AgBiNiTe3 [Pnma] by r²SCAN+rVV10 -> electric field gradient V<sub>zz</sub> at Ni -3.28 ×10²¹ V/m², quadrupole asymmetry parameter for nickel 0.74, unsigned quadrupole coupling constant (QCC) of Ni 12.8 MHz, highest Ni NQR frequency 6.98 MHz
EuIr2Ge2 [I4/mmm] by r2SCAN -> electric field gradient V<sub>zz</sub> at Eu -11.1 ×10²¹ V/m², quadrupole asymmetry parameter for europium 0.00, unsigned quadrupole coupling constant (QCC) of Eu 243 MHz, highest Eu NQR frequency 72.8 MHz, electric field gradient V<sub>zz</sub> at Ge 4.91 ×10²¹ V/m², quadrupole asymmetry parameter for germanium 0.00